DFT results

HSE06 predicts that MgZr3Ti2 (110) (P4/mmm) (4.3 Å film) has a calculated energy gap of 0.00 eV.

r²SCAN gives ordered CdSe0.25Te0.75 (Amm2) an enthalpy of formation of -0.60 eV/atom.

PET-OMat-S (machine-learned potential) predicts that the (100) surface of Ga4AlN3P2 (C2) (3.8 Å film) has a specific surface energy of 1.35 J m-2.

r2SCAN+D3(BJ) predicts that an antimony substitutional on phosphorus (SbP) in ordered Ga0.25Al0.75P0.25As0.75 (P3m1) (1 in 4) has a substitution energy E_sub of 1.27 eV.